DFT results

AgMg2InSe4 (Pmn21, No. 31), (100) slab / DFT (r2SCAN) / surface energy σ 0.42 J/m2
sulvanite Cu3NbSe4 (P-43m), (110) surface / DFT (r2SCAN) / surface energy σ 0.61 J/m2
SrCaLaBiO6 (Pc, No. 7), (10-1) slab / DFT (r2SCAN) / surface energy σ 1.15 J/m2
Pr2CuSi2 (C2/m, No. 12), (20-1) slab / DFT (r2SCAN) / surface energy σ 0.88 J/m2
Co5Ni3 (Cmmm, No. 65), (111) slab / DFT (r2SCAN) / surface energy σ 2.59 J/m2
BeAl2SiN4 (Pmn21, No. 31), (110) slab / DFT (r2SCAN) / surface energy σ 2.15 J/m2
Cu13Al3 (Amm2, No. 38), (111) slab / DFT (r2SCAN) / surface energy σ 1.46 J/m2
orthorhombic GdTiO3, (301) slab / r2SCAN+rVV10 / surface energy σ 1.73 J/m2
Tm2CdIn5 (P4/mmm), (112) surface / DFT (r2SCAN) / surface energy σ 0.85 J/m2
ScHf3 (P63/mmc, No. 194), (11-20) slab / DFT (r2SCAN) / surface energy σ 1.97 J/m2
SnSe2 (I-42d), (100) surface / r2SCAN+rVV10 / surface energy σ 0.53 J/m2
Ta6Ni7 (R-3m), (0001) surface / r2SCAN+rVV10 / surface energy σ 2.79 J/m2
pyrochlore bismuth pyrostannate (Fd-3m, No. 227), (100) slab / DFT (r2SCAN) / surface energy σ 1.17 J/m2
Ta3Ni7 (P-1), (-111) surface, no spin / r2SCAN+rVV10 / surface energy σ 3.12 J/m2
OsSbTe (P21/c, No. 14), (001) slab / r2SCAN+rVV10 / surface energy σ 1.36 J/m2
Na2PdP (Cmcm, No. 63), (110) slab / DFT-PBEsol / surface energy σ 0.45 J/m2
pyrochlore gadolinium zirconate, (110) slab / DFT (r2SCAN) / surface energy σ 1.35 J/m2
Sc3Hf3N5 (C2/m, No. 12), (20-1) slab / DFT (r2SCAN) / surface energy σ 1.60 J/m2
HfNb2C2 (R-3m, No. 166), (01-18) slab / DFT (r2SCAN) / surface energy σ 2.42 J/m2
BaAgO2 (P4/mmm, No. 123), (210) slab / DFT (r2SCAN) / surface energy σ 0.89 J/m2
Fe4CoAl (P4/mmm, No. 123), (110) slab / DFT (r2SCAN) / surface energy σ 2.25 J/m2
TmMg3Au2 (Pmc21, No. 26), (010) slab / DFT (r2SCAN) / surface energy σ 0.94 J/m2
LuMn4Al8 (I4/mmm, No. 139), (001) slab / DFT (r2SCAN) / surface energy σ 1.76 J/m2
Ca3Au4 (R-3, No. 148), (11-20) slab / r2SCAN+rVV10 / surface energy σ 0.99 J/m2
Zr5NbC6 (C2/m, No. 12), (131) slab / DFT (r2SCAN) / surface energy σ 1.62 J/m2
Mg2Pt (I4/mcm, No. 140), (101) slab / DFT (r2SCAN) / surface energy σ 1.21 J/m2
beta-distrontium silicate, (001) slab / DFT (r2SCAN) / surface energy σ 0.86 J/m2
LaPdSn (Pnma), (101) surface / DFT (r2SCAN) / surface energy σ 0.81 J/m2
Na3NdBr6 (R3), (10-14) surface / r2SCAN+rVV10 / surface energy σ 0.31 J/m2
Y4Ni2GaGe4 (C2/m, No. 12), (311) slab, spin-restricted / DFT (r2SCAN) / surface energy σ 1.24 J/m2
Ba8Bi4H2O (I4/mmm), (001) surface / DFT (r2SCAN) / surface energy σ 0.31 J/m2
Pd21Ge8 (I41/a, No. 88), (110) slab / DFT (r2SCAN) / surface energy σ 1.45 J/m2